Within r²SCAN, an O atom (bonded to 2 Ga and 1 Zn; 2.72 Å from the defect) at an O vacancy holding one H (charge -1; as H on metal; the missing O was bonded to 2 Ga and 1 Zn; nearest metals Ga at 1.9 Å, Zn at 2.5 Å, Ga at 2.9 Å, Ga at 3.1 Å and In at 3.6 Å) in a-InGaZnO4 (remark: such values missed their lab check; a learned potential made the glass; metals trap two of the electrons, and in HSE06 such forms are almost never as stable as charge +1; includes a lasting rearrangement of the glass) is found to have a quadrupole coupling C_Q of ¹⁷O of 6.04 MHz and a field-gradient asymmetry η of 0.49.